- Ba3MnTa4O15 [P4/mbm]: r2SCAN T_ord (mean field) 195 K, Curie-Weiss temperature θ_CW -205 K, bandwidth of the spin-wave dispersion 33 meV, maximum magnon velocity 20 km s⁻¹
- MnFePt2 [P4/mmm]: r2SCAN with spin–orbit coupling orbital moment per Mn atom (M ∥ c) 0.028 μB, orbital moment per Fe atom (M ∥ c) 0.069 μB, orbital moment per Pt atom (M ∥ c) 0.048 μB, orbital magnetic moment of manganese with spins along the a axis 0.024 μB, orbital magnetic moment of iron with spins along the a axis 0.048 μB, orbital magnetic moment of platinum with spins along the a axis 0.053 μB
- YRhIrB2 [I-4m2], Ir-193 Moessbauer spectrometry: r2SCAN QS(Ir) 3.16 mm/s, iridium electric field gradient (V_zz) 20.5 ×10²¹ V/m², Ir quadrupolar asymmetry parameter η_Q 0.00
- Cs2CoMnSe4 [C2/c]: r2SCAN+rVV10 computed E_g (direct) 0.56 eV
- SrBi2O6 [P6_3/mcm], hole-type charge carriers: HSE06 with spin–orbit coupling largest ratio of power factor to scattering time at room temperature 12 ×10¹⁰ W/(m K² s), largest ratio of power factor to scattering time at 600 K 24 ×10¹⁰ W/(m K² s), largest ratio of power factor to scattering time at 900 K 29 ×10¹⁰ W/(m K² s)
- CaCd2IrO6 [P21/c]: r2SCAN iridium electric field gradient (V_zz) -10.5 ×10²¹ V/m², Ir quadrupolar asymmetry parameter η_Q 0.88, magnitude of e²qQ/h at the Ir site 207 MHz, highest ν_NQR(Ir) 116 MHz
- BaWO4 [P2_1/c], yttrium incorporated on the barium sublattice, 4e position (0.5, 0.56, 0.85), grown under conditions most conducive to this defect: r2SCAN with HSE06 band edges (remark: further charges may be stable) formation energy with the Fermi level at midgap -0.20 eV
- CoNbTe2 [P2_1/c]: r2SCAN with spin–orbit coupling anisotropy constant K 0.61 MJ/m³, MAE 0.34 meV per magnetic atom
- LaO [I-43m]: r2SCAN+rVV10 net magnetization 0.00 Bohr magnetons per atom
- a-TiO (atomic ratio Ti:O = 33.3:66.7), nickel incorporated on the titanium site, site average, E_F − E_V = 0, elemental references: fcc Ni, omega-phase Ti: r2SCAN (remark: the same calculation in HSE06 failed its lab check; a learned potential made the glass) formation energy in charge state -1 9.18 eV, formation energy in charge state -2 10.48 eV, formation energy in charge state -3 13.52 eV
- Ca2IrPt3Ge4 [P-4m2]: r2SCAN iridium electric field gradient (V_zz) -1.69 ×10²¹ V/m², Ir quadrupolar asymmetry parameter η_Q 0.00
- Zr4Mn3Rh [Pmmm]: r2SCAN with spin–orbit coupling anisotropy constant K 0.25 MJ/m³, MAE 0.076 meV per magnetic atom
- Sc3IrIn2Al3 [P-62m], 193Ir Mössbauer spectrum: r2SCAN QS(Ir) -1.80 mm/s, iridium electric field gradient (V_zz) -11.7 ×10²¹ V/m², Ir quadrupolar asymmetry parameter η_Q 0.00
- IrP2 [P2_1/c], phosphorus vacancy defect, crystallographic site 4e, x/a = 0.34, y/b = 0.62, z/c = 0.13: HSE06 ε(1+/0) − E_v 0.54 eV, E_c − ε(1+/0) 0.62 eV
- Mg2InSbN4 [Pmn2_1], hole-type charge carriers: HSE06 with spin–orbit coupling 900 K Seebeck coefficient when doped to 1e+18 carriers per cubic centimeter 785 uV/K, 900 K Seebeck coefficient when doped to 1e+19 carriers per cubic centimeter 587 uV/K, 900 K Seebeck coefficient when doped to 1e+20 carriers per cubic centimeter 391 uV/K, 900 K Seebeck coefficient when doped to 1e+21 carriers per cubic centimeter 207 uV/K
- Co2MnO6 [C2/m]: r2SCAN+U+rVV10 in-plane hole effective mass 2.5 m_e, m_dh* 4.1 m_e, N_v at room temperature 2e+20 cm⁻³, energy offset ΔE to the next same-spin valence band 0.04 eV, absolute VBM↑–VBM↓ separation 0.09 eV
- Ge4TeSe3 [R3m], Se on Ge's site, site 9b at 0.16 0.84 0.33, in the growth that favours it most: r2SCAN+rVV10 with HSE06 band edges (remark: further charges may be stable) formation energy with the Fermi level at midgap 1.24 eV
- Sr2GaTaO6 [I4/m], at 300 K: r2SCAN cutoff frequency for 50% of the phonon heat transport in 100 nm grains 168 cm^-1, cutoff frequency for 90% of the phonon heat transport in 100 nm grains 386 cm^-1
- InAlN (In content 18.75%)/GaN heterostructure (substrate: GaN(0001)): HSE06 with spin–orbit coupling (remark: this method failed a lab check: barrier for holes) band offset VBM(In0.1875Al0.8125N) − VBM(GaN) -0.379 eV
- Na3Cd2RuO6 [C2/m]: r2SCAN with spin–orbit coupling orbital moment of Ru with magnetisation in the [0.19 −0.04 1] direction -0.012 μB, orbital moment of Ru with magnetisation in the [−0.17 1 0.09] direction -0.008 μB
- Sc7Ir2S2 [Imm2], Ir-193 Moessbauer spectrometry: r2SCAN QS(Ir) -6.43 mm/s, iridium electric field gradient (V_zz) -37.8 ×10²¹ V/m², Ir quadrupolar asymmetry parameter η_Q 0.81
- KPbFeOF6 [P21/m]: r2SCAN+U shifted to the HSE06 gap refractive index n along [010] at λ = 589 nm 1.58, principal refractive index at 589 nm (55° from a) 1.58, RI at 589 nm (33° from the c axis) 1.63
- Na3Mg2RhO6 [C2/m]: r2SCAN with spin–orbit coupling anisotropy constant K 1.35 MJ/m³, MAE 1.1 meV per magnetic atom
- CsAg2IrCl8 [P-1]: r2SCAN+rVV10 iridium electric field gradient (V_zz) 12.3 ×10²¹ V/m², Ir quadrupolar asymmetry parameter η_Q 0.56, magnitude of e²qQ/h at the Ir site 243 MHz, highest ν_NQR(Ir) 128 MHz
- Bi6GeTe10 [R-3m]: r2SCAN+rVV10 highest lattice vibrational frequency 152 cm^-1
- Sr2Ca2Bi2S [I4/mmm], electrons: HSE06 with spin–orbit coupling largest ratio of power factor to scattering time at 600 K 14 ×10¹⁰ W/(m K² s), largest ratio of power factor to scattering time at 900 K 28 ×10¹⁰ W/(m K² s)
- Na4CoAuO5 [Cmcm]: r2SCAN+U magnitude of e²qQ/h at the Au site 272 MHz, highest ν_NQR(Au) 142 MHz
- SrSnSi3O9 [P-6c2], antimony incorporated on the tin sublattice, in the growth environment that most promotes this defect: r2SCAN with HSE06 band edges formation energy with the Fermi level at midgap -0.10 eV
- PdV4S8 [I-4m2]: r2SCAN magnetization 0.31 T, degree of spin polarisation at the Fermi energy 12 %
- NaCaFe2Si4O12 [P1]: r2SCAN+U shifted to the HSE06 gap direct-transition absorption onset at α = 10 × 10⁴ cm⁻¹ 4.41 eV
- Ti3Au2Zn4 [C2/m], Au-197 Moessbauer spectrometry: r2SCAN QS(Au) 2.24 mm/s, gold electric field gradient (V_zz) 21.1 ×10²¹ V/m², Au quadrupolar asymmetry parameter η_Q 0.11
- amorphous Ti1O1.71N0.19 on SiGe3: r2SCAN with hybrid band edges (remark: a learned potential made the glass; this method failed its lab check) ΔE_c (Ti1O1.71N0.19 relative to SiGe3) 0.751 eV